Computed values

compound; system; method; remark; CBM depth below vacuum [eV]
PtS₄Zr; isolated sheet, +2% uniaxial strain in its plane, at right angles to a shortest lattice vector, other dimensions held; DFT (PBEsol); -; 5.2
Pt₃S₂Se₃Te; isolated sheet, -1% biaxial strain in its plane; DFT (PBEsol); -; 4.3
As4Se3S3; sheet; HSE06@PBE; doubtful; 3.4
molybdic oxide (MoO₃); isolated sheet; PBE0@PBE; -; 6.1
S₆TiZr₂; isolated sheet, +2.4% uniaxial strain in its plane, at right angles to a shortest lattice vector; DFT (r2SCAN); -; 5.6
Cl₄Cr₃InO₄; isolated sheet, +1.5% biaxial strain in its plane; DFT (PBE); doubtful; 4.7
ordered InSe₀.₅S₀.₅; isolated sheet; DFT (PBE); doubtful; 4.9
CaSn3O4; sheet, +1% biaxial strain in its plane; DFT (r2SCAN); doubtful; 3.1
ordered WSe₁.₅Te₀.₅; isolated sheet, -2% biaxial strain in its plane; DFT (PBE); doubtful; 3.7
BiSbSeTe2; sheet, +1.5% uniaxial strain along a shortest lattice vector; DFT (PBEsol); -; 4.6
tungsten(IV) selenide (WSe₂); isolated sheet; HSE06@PBE; -; 3.2
platinum(IV) sulfide (PtS₂); isolated sheet; HSE06@PBE; -; 4.4
ClMnPZn; isolated sheet; DFT (r2SCAN); "not the ground state; doubtful"; 4.3
tin(II) sulfide (SnS); isolated sheet; DFT (r2SCAN); doubtful: it relaxed to a cell whose proportions differ from the given one's by over 8%; 3.1
Sn2Ge2SSe3; sheet, +0.5% biaxial strain in its plane; HSEsol; doubtful; 3.2
tungsten disulphide (WS₂); isolated sheet, on the lattice of WSe2; PBE0@PBE; -; 4.1